DFT results

Rh3In2S2 (space group R-3m) | DFT (r2SCAN) | density of states within about 0.4 eV of the Fermi energy: 0.410 states/eV per atom | G_Hill: 55.54 GPa | aggregate Young's modulus Y (VRH): 142.8 GPa | single-crystal elastic constant C11: 208.8 GPa | single-crystal elastic constant C12: 78.05 GPa | single-crystal elastic constant C13: 65.81 GPa
NaYTl2Cl6 (space group R-3), (11-20) surface, 3.8 Å film | r²SCAN+SOC (remark: doubtful: it includes the strain energy of another functional's geometry) | specific surface energy: 0.33 J/m2
(100) Sr₂ScO₃F surface (space group P4/nmm), slab thickness = 10.1 Å | hybrid DFT (HSE06) | theoretical smallest direct gap: 4.213 eV
Tl₅F₃Br₂ (space group C2/m) | DFT (r2SCAN) | lowest zone-centre optic mode frequency (negative when imaginary): 16.59 cm⁻¹
LaYP₂ (space group P4/mmm) | vdW-DF-cx | density of states within about 0.4 eV of the Fermi energy: 0.154 states/eV per atom
(100) HfPtPdCu surface (space group I4̄m2), slab thickness = 7.9 Å | r²SCAN+SOC | electron work function: 4.49 eV
BaCa3Mg4Bi8 (space group I4mm) | DFT (PBEsol) | volume: 30.0 Å³/atom
(112̄0) Cd₃Zn₂S₂Te₃ surface (space group R3m), slab thickness = 8.5 Å | DFT (r2SCAN) | ionization potential: 5.70 eV